Q: What does HSE give for Ba2Pt3 [R-3m, No. 166]?
A: The elastic stiffness constant C33 is 79.73 GPa, the elastic stiffness constant C44 is 22.97 GPa, the Hill-averaged Poisson ratio is 0.312, the v_L (polycrystal) is 3.114 km/s, the polycrystalline shear wave velocity is 1.628 km/s and the Debye temperature derived from elastic moduli is 177.6 K.

Q: What does PBE0 give for Rb2ZnGeTe4 [I-42m, No. 121]?
A: The elastic stiffness constant C33 is 54.88 GPa, the elastic stiffness constant C44 is 7.14 GPa, the Hill-averaged Poisson ratio is 0.265, the v_L (polycrystal) is 2.480 km/s, the polycrystalline shear wave velocity is 1.401 km/s and the Debye temperature derived from elastic moduli is 141.8 K.

Q: What does GGA-PBEsol give for LiSbTe2 [R-3m, No. 166]?
A: The elastic stiffness constant C33 is 50.03 GPa, the elastic stiffness constant C44 is 22.16 GPa, the Hill-averaged Poisson ratio is 0.244, the v_L (polycrystal) is 3.319 km/s, the polycrystalline shear wave velocity is 1.932 km/s and the Debye temperature derived from elastic moduli is 211.9 K.

Q: What does GGA-PBEsol give for Ti2Si2TeSe [P4mm, No. 99]?
A: The elastic stiffness constant C33 is 66.04 GPa, the elastic stiffness constant C44 is 69.67 GPa, the Hill-averaged Poisson ratio is 0.199, the v_L (polycrystal) is 5.401 km/s, the polycrystalline shear wave velocity is 3.312 km/s and the Debye temperature derived from elastic moduli is 420.9 K.

Task: estimate the GGA-PBEsol result for RhAgCu4 [P4/mmm, No. 123].
Answer: elastic stiffness constant C33 175.9 GPa, elastic stiffness constant C44 99.46 GPa, Drude plasma energy ħω_p averaged over directions 5.522 eV, Drude ħω_p (ab-plane component) 5.976 eV, c-axis unscreened plasma energy 4.479 eV and orientationally averaged ρλ figure of merit 8.746 10⁻¹⁶ Ω m²

Task: estimate the rVV10 result for Hf2PtTe6 [P-3m1].
Answer: elastic stiffness constant C33 38.66 GPa, elastic stiffness constant C44 15.43 GPa and Hill-averaged Poisson ratio 0.250

Task: estimate the GGA-PBEsol result for YCuOTe [P4/nmm, No. 129].
Answer: elastic stiffness constant C33 106.3 GPa, elastic stiffness constant C44 24.02 GPa, Hill-averaged Poisson ratio 0.317, v_L (polycrystal) 4.367 km/s, polycrystalline shear wave velocity 2.262 km/s and Debye temperature derived from elastic moduli 287.6 K

Task: estimate the GGA-PBEsol result for SrAuZn3 [I4mm].
Answer: elastic stiffness constant C33 91.90 GPa, elastic stiffness constant C44 27.13 GPa, Drude plasma energy ħω_p averaged over directions 5.923 eV, Drude ħω_p (ab-plane component) 6.335 eV, c-axis unscreened plasma energy 4.998 eV and orientationally averaged ρλ figure of merit 10.91 10⁻¹⁶ Ω m²

Task: estimate the GGA-PBEsol result for AgPd5Al4 [P4/mmm, No. 123].
Answer: elastic stiffness constant C33 190.9 GPa, elastic stiffness constant C44 83.25 GPa, Hill-averaged Poisson ratio 0.355, v_L (polycrystal) 5.203 km/s, polycrystalline shear wave velocity 2.464 km/s and Debye temperature derived from elastic moduli 339.5 K

Q: What does GGA-PBEsol give for HfTa2W3C6 [P4/mmm]?
A: The elastic stiffness constant C33 is 798.0 GPa, the elastic stiffness constant C44 is 171.4 GPa, the Hill-averaged Poisson ratio is 0.245, the v_L (polycrystal) is 6.508 km/s, the polycrystalline shear wave velocity is 3.781 km/s and the Debye temperature derived from elastic moduli is 566.3 K.

Task: estimate the GGA-PBEsol result for YZn2 [P-62m, No. 189].
Answer: elastic stiffness constant C33 114.4 GPa, elastic stiffness constant C44 50.49 GPa, Hill-averaged Poisson ratio 0.302, v_L (polycrystal) 4.344 km/s, polycrystalline shear wave velocity 2.316 km/s and Debye temperature derived from elastic moduli 288.9 K

Q: What does HSE give for KLi2BiS4 [I-42m, No. 121]?
A: The elastic stiffness constant C33 is 24.28 GPa, the elastic stiffness constant C44 is 14.48 GPa, the Hill-averaged Poisson ratio is 0.276, the v_L (polycrystal) is 3.590 km/s, the polycrystalline shear wave velocity is 1.996 km/s and the Debye temperature derived from elastic moduli is 226.4 K.

Q: What does SG4 give for BaRhIrSi2 [I-4m2, No. 119]?
A: The elastic stiffness constant C33 is 68.58 GPa, the elastic stiffness constant C44 is 68.38 GPa, the Hill-averaged Poisson ratio is 0.195, the v_L (polycrystal) is 4.435 km/s, the polycrystalline shear wave velocity is 2.732 km/s and the Debye temperature derived from elastic moduli is 333.8 K.

Task: estimate the GGA-PBEsol result for MgSc2HfO6 [R3, No. 146].
Answer: elastic stiffness constant C33 245.8 GPa, elastic stiffness constant C44 80.15 GPa, Hill-averaged Poisson ratio 0.297, v_L (polycrystal) 7.032 km/s, polycrystalline shear wave velocity 3.781 km/s and Debye temperature derived from elastic moduli 557.2 K

Q: What does GGA-PBEsol give for Y2NiMg [P4/mmm, No. 123]?
A: The elastic stiffness constant C33 is 60.99 GPa, the elastic stiffness constant C44 is 34.00 GPa, the Drude plasma energy ħω_p averaged over directions is 4.036 eV, the Drude ħω_p (ab-plane component) is 4.354 eV, the c-axis unscreened plasma energy is 3.307 eV and the orientationally averaged ρλ figure of merit is 14.29 10⁻¹⁶ Ω m².

Task: estimate the GGA-PBEsol result for Ti2MoRu9 [P-3m1, No. 164].
Answer: elastic stiffness constant C33 526.0 GPa, elastic stiffness constant C44 116.2 GPa, Hill-averaged Poisson ratio 0.300, v_L (polycrystal) 6.516 km/s, polycrystalline shear wave velocity 3.482 km/s and Debye temperature derived from elastic moduli 482.9 K